According to r²SCAN+rVV10, Pt₂RbTe₃ [R-3m] has a volume per atom of 30.6 Å^3/atom. At the r²SCAN+rVV10 level, SbTeSe₄ [P-1] shows a volume per atom of 32.4 Å^3/atom. At the r2SCAN meta-GGA level, Pt2InSe3 [P-3m1] shows a heat of formation of -0.52 eV/atom. According to r²SCAN+U, a (0001)-oriented NiAsO₃ surface [P-31m] has a surface energy σ of 0.63 J/m2. According to r2SCAN meta-GGA, GaRh₆Mn₅ [Cmmm] has a heat of formation of -0.51 eV/atom. According to DD-RSH-CAM with spin-orbit coupling, In₂Ag₂Se₃S [C2] has a calculated bandgap of 1.50 eV. At the r²SCAN+rVV10 level, Hf₄CN₃ [R-3m] shows a volume per atom of 11.8 Å^3/atom. At the r²SCAN+rVV10 level, the (001) surface of TaCu [P4/nmm] shows a work function φ of 4.73 eV. According to r2SCAN meta-GGA, GdNi4In [F-43m] has an elongation of the Wulff shape of 1, a flatness of the Wulff construction of 1, an area-weighted mean surface energy from the Wulff construction of 1.677 J/m2, a formation energy at a particle size of 5 nm of -0.153 eV/atom and a sphericity Ψ of the equilibrium particle shape of 0.99. According to HSE06 hybrid DFT, stannite CdAg₂GeSe₄ has a calculated direct gap E_g^dir of 0.88 eV and a calculated band gap including spin-orbit coupling of 0.78 eV. At the r²SCAN+rVV10 level, LaRuGa3 [I4mm] shows a heat of formation of -0.54 eV/atom. At the r2SCAN meta-GGA level, a (101)-oriented VBaKO₄ surface [Pnma] shows an ionization potential (IP) of 5.38 eV.